crystal, space group, system, theory, remark, result
monoclinic ordered Sc0.125Al0.875N, Cm, "interstitial As atom (As(i)), ordered phase of the alloy", DD-RSH-CAM, the guest may have taken a host atom's site, "distance from the As atom to its nearest neighbour, Al (charge -3) 2.26 Å"
2H-AlN, -, substitutional As impurity at the N site (As(N)), HSE06 hybrid DFT, -, "distance from the As atom to its nearest neighbour, Al (charge +1) 2.25 Å; displacement of the As atom from the lattice site (charge +1) 0.14 Å; distance from the As atom to its nearest neighbour, Al (charge 0) 2.23 Å; displacement of the As atom from the lattice site (charge 0) 0.05 Å"